crystal; system; theory; remark; TS energy relative to separated reactants [eV]; activation barrier from the adsorbed state [eV]; shift of the transition-state energy by the inhibitor, inhibited less uninhibited surface, each at its best site [eV]
clean (111) surface of copper; "reaction SiH2(NEt2)2 → C8H21N2Si* + H* (by C-H scission; SiH2(NEt2)2 = bis(diethylamino)silane) at a full inhibitor layer of butanethiol (bound by BuSH → C4H9S* + ½ H2; 6.1 per nm²), less one molecule per cell,, in-plane cell area 1.48 nm²"; rev-vdW-DF2//r²SCAN+rVV10; "not checked against measurements; an unconfirmed saddle"; 1.99; 2.57; 2.21